Calculated properties

| Compound | System | Theory | Electric dipole moment [D] | Lowest harmonic frequency [cm^-1] | Mean distance between bonded aluminum and nitrogen atoms [Å] |
|---|---|---|---|---|---|
| gaseous Al(iPr-amd)3 | from the crystal with space group R3, 1 formula unit per primitive cell, hypothetical packing copied from the In analogue, an ordered model of a disordered crystal | rev-vdW-DF2 | 0.19 | 24 | 2.029 |